First-principles data

When the first transition state in the aqueous cleavage of the Si-Ge bond of SiH2(GeH3)-GeH3 (a cluster model of SiGe) by OH⁻ (4 further explicit waters, etchant at 1 mol/L, associative path; at this point: Si-O forms) is calculated with B3LYP-D4/C-PCM, the internuclear distance of the scissile Si–Ge bond to the leaving group is 2.386 angstrom, the magnitude of the imaginary vibrational frequency is 115 cm^-1, the r(Si–O, forming) is 2.322 angstrom and the bond angle between the attacking and departing groups is 83 °.
We ran B3LYP-D4/C-PCM on the second activated complex formed when an aqueous HF2⁻ ion cleaves the silicon–germanium bond of the SiGe model compound SiH2(GeH3)-GeH3 (no further explicit waters, etchant at 1 mol/L, associative path; at this point: Si-Ge breaks) and found that its internuclear distance of the scissile Si–Ge bond to the leaving group is 2.835 angstrom and its magnitude of the imaginary vibrational frequency is 247 cm^-1.
We ran B3LYP-D4/C-PCM on the 3rd TS for Si-Ge cleavage with OH⁻(aq) as the etching species and the SiF3-Ge(SiH3)3 cluster standing in for SiGe (3 further explicit waters, etchant at 1 mol/L, associative path; at this point: Si-O forms) and found that its internuclear distance of the scissile Si–Ge bond to the leaving group is 4.622 angstrom, its magnitude of the imaginary vibrational frequency is 41 cm^-1, its r(Si–O, forming) is 2.817 angstrom and its bond angle between the attacking and departing groups is 76 °.
We ran B3LYP-D4/C-PCM on the third transition state in the aqueous oxidation of the Si-Ge bond of SiH(OH)2-GeH3 (a cluster model of SiGe) by H2O2 with HCl (3 further explicit waters, etchant at 1 mol/L, its parts already together, multistep oxidation; at this point: Ge-O forms, Si-Ge breaks, O-O breaks and H transfer) and found that its internuclear distance of the scissile Si–Ge bond to the leaving group is 2.508 angstrom and its magnitude of the imaginary vibrational frequency is 409 cm^-1.